Computed values

CdMg7S6Se2 (P3m1) (under biaxial strain of +2% in the (0001) plane) was studied in HSE06, where its theoretical E_g equals 3.41 eV.